DFT results

Q: What does r2SCAN meta-GGA give for V$_{2}$Mo$_{2}$O$_{7}$ in C2/m, No. 12?
A: The average distance from the Mo site to its 5 nearest neighbors is 1.970 Å.